According to r2SCAN, Sc5Ni2Ag in I4/mcm, tetragonal has a principal component of the electric field gradient at the nickel site of -3.77 ×10²¹ V/m², an asymmetry parameter η of the Ni EFG tensor of 0.36, a modulus of the nickel nuclear quadrupole coupling e²Qq/h of 14.8 MHz, a highest nuclear quadrupole resonance frequency of nickel of 7.54 MHz, a principal component of the electric field gradient at the silver site of 2.18 ×10²¹ V/m² and an asymmetry parameter η of the Ag EFG tensor of 0.00.
At the r²SCAN+rVV10 level, Rb2BePo2 in Ibam, orthorhombic shows a Rb 4p orbital occupancy per atom of 6.0, a normalized first moment of the occupied Rb 4p projected density of states about the VBM of -11.26 eV, a Po 6p orbital occupancy per atom of 4.7 and a normalized first moment of the occupied Po 6p projected density of states about the VBM of -1.33 eV.
At the r²SCAN+rVV10 level, ScSiSe3 in R-3, rhombohedral shows a C11 of 108 GPa, a C12 of 25.8 GPa, a C13 of 10.4 GPa, a C33 of 33.2 GPa, a C44 of 9.4 GPa and a C14 of -0.1 GPa.
At the r²SCAN+rVV10 level, Tc(CO)3(OH)·H2O in I-4, tetragonal shows a nearest-neighbour H–O distance of 0.97 angstrom, a nearest-neighbour C–O distance of 1.15 angstrom and a nearest-neighbour Tc–C distance of 1.88 angstrom.
According to HSE06, Rb2Cr4O13 in P2_1/c, monoclinic has a computed smallest direct gap of 3.29 eV and a computed band gap including spin-orbit coupling of 3.29 eV.
According to r2SCAN, ScWSi in Pnma, orthorhombic has a C44 of 127 GPa, a C55 of 96.2 GPa and a C66 of 134 GPa.
According to r2SCAN, Sr2RhNbO6 in R-3 has a ratio of bulk to shear moduli (K/G) of 3.46, a speed of longitudinal sound waves of 6.42 km/s, a shear-wave speed c_s of 2.93 km/s, an average sound velocity of 3.30 km/s, a Debye temperature θ_D of 424 K and a minimum lattice thermal conductivity of 1.3 W/m-K.
According to r2SCAN, La3Pd2Cu in P2_1/m, monoclinic has an average Bader volume of La of 24.6 Å^3, an average Bader volume of Pd of 27.9 Å^3 and an average Bader volume of Cu of 23.2 Å^3.